Computed values

Compound, Space group, System, Method, Remark, Density of states within about 0.4 eV of the Fermi level [states/eV per atom]
tetragonal CuGa5, I4/mcm, "Co at the Cu position (Co_Cu), 1-in-4 replacement", DFT-r2SCAN, -, 0.236
monoclinic ordered Ta0.6Nb0.4W, P2/m, "neutral Nb-on-W antisite (Nb_W) (next to 2 Nb, 2 Ta and 4 W), periodic cell with 40 atoms", DFT-HSE06, -, 0.703
monoclinic Zr3TaCr8, Cm, -, MS-B86bl, -, 0.724
BaInP, P4/nmm, -, OFR2, -, 0.276
triclinic ordered Hf0.375Zr0.625N, P-1, "neutral N vacancy defect (Vac_N) (site 2 of 4), periodic cell with 32 atoms", DFT-r2SCAN, -, 0.314
monoclinic HfW2TiSi4, Pm, -, r2SCAN+SOC, -, 0.392
ZrPt6Zn5, C2/m, "neutral Zn vacancy (site 1 of 3), 36-atom cell", BEEF-vdW, doubtful, 0.263
hexagonal Ni3ZnSi2, P6/mmm, "neutral Si vacancy defect (Vac_Si), periodic cell with 36 atoms", DFT-r2SCAN, -, 0.419